Computed values

Task: estimate the PBEsol result for a random distribution of tantalum vacancies in tantalum nitride Ta<sub>2</sub>N (P-3m1, #164) (12.1 per 100 lattice sites, or 18% of the Ta sites).
Answer: density 13.4 g cm⁻³ and ΔV/V<sub>0</sub> vs. the defect-free crystal with equal site count (uncertainty ≥ 0.5 percentage points) -2.9 %